Calculated properties

## F₆NO₂P (space group Cmmm, orthorhombic)
r²SCAN+rVV10 results
mean electron mass: 7.00 m_e